Simulation summary

Task: estimate the ωB97X-D3(BJ) result for the product complex of the gas-phase reaction Ru(EtCp)(dmpd) + SiH(NH2)3 → RuH(EtCp) + Si(NH2)3(CH(C(CH2)(CH3))2) (singlet; second reactant: a molecular model of a hydride on nitride; surface modeled: silicon nitride; dmpd: 2,4-dimethylpentadienyl).
Answer: Ru-C distance (bond that the reaction breaks) 2.15 Å, Ru-C Mayer bond order (bond that the reaction breaks) 2.60, Si-H distance (bond that the reaction breaks) 4.67 Å, Si-H Mayer bond order (bond that the reaction breaks) 0.00, Ru-H distance (bond that the reaction forms) 1.57 Å and Ru-H Mayer bond order (bond that the reaction forms) 0.79

Task: estimate the ωB97X-D3(BJ) result for the reactant complex of the gas-phase reaction Ru(C2H5)Cp(CO)2 + Si(CH3)(OSiH3)3 → Ru(CH3)Cp(CO)2 + Si(OSiH3)3(CH2CH3) (singlet; second reactant: a molecular model of a methyl; surface modeled: a low-k organosilicate).
Answer: Ru-C distance (bond that the reaction breaks) 2.13 Å, Ru-C Mayer bond order (bond that the reaction breaks) 0.89, Si-C distance (bond that the reaction breaks) 1.84 Å, Si-C Mayer bond order (bond that the reaction breaks) 1.23, Ru-C distance (bond that the reaction forms) 4.83 Å and Ru-C Mayer bond order (bond that the reaction forms) 0.00

Task: estimate the ωB97X-D3(BJ) result for the transition state of the gas-phase reaction Ru(C2H5)Cp(CO)2 + Si(NH2)(OSiH3)3 → Ru(NHSi(OSiH3)3)Cp(CO)2 + C2H6 (singlet path, step 1 of 3; second reactant: a molecular model of an amino group on oxide; surface modeled: silicon oxynitride).
Answer: Ru-C distance (bond that the reaction breaks) 2.38 Å, Ru-C Mayer bond order (bond that the reaction breaks) 0.50, H-N distance (bond that the reaction breaks) 1.65 Å, H-N Mayer bond order (bond that the reaction breaks) 0.15, Ru-N distance (bond that the reaction forms) 3.19 Å and Ru-N Mayer bond order (bond that the reaction forms) 0.03

Q: What does ωB97X-D3(BJ) give for the product complex of the gas-phase ligand exchange Ru(CH3)Cp(CO)2 + AlCl3 → RuCpCl(CO)2 + Al(CH3)Cl2 (in the singlet electronic state)?
A: The Ru-C distance (bond that the reaction breaks) is 4.50 Å, the Ru-C Mayer bond order (bond that the reaction breaks) is 0.00, the Al-Cl distance (bond that the reaction breaks) is 2.31 Å, the Al-Cl Mayer bond order (bond that the reaction breaks) is 0.61, the Ru-Cl distance (bond that the reaction forms) is 2.41 Å and the Ru-Cl Mayer bond order (bond that the reaction forms) is 0.67.

Task: estimate the ωB97X-D3(BJ) result for the transition state of the gas-phase protolysis Ru(CH2CHCH2)2(cod) + HI → Ru(CH2CHCH2)(cod)I + CH3CHCH2 (singlet path, step 2 of 2; cod: 1,5-cyclooctadiene).
Answer: Ru-C distance (bond that the reaction breaks) 2.19 Å, Ru-C Mayer bond order (bond that the reaction breaks) 1.30, H-I distance (bond that the reaction breaks) 2.92 Å, H-I Mayer bond order (bond that the reaction breaks) 0.00, Ru-I distance (bond that the reaction forms) 4.05 Å and Ru-I Mayer bond order (bond that the reaction forms) 0.20